{"formula": "gaseous CoH(iPr-amd)⁺", "case": "quintet, cation of: (N,N'-diisopropylacetamidinato)hydridocobalt", "xc": "ωB97M-V//ωB97X-D3(BJ)", "remark": "the triplet is spin-contaminated, so the true gap may differ much; a ground state's spin is unsure", "ΔE_elec(triplet − quintet) [eV]": 0.10}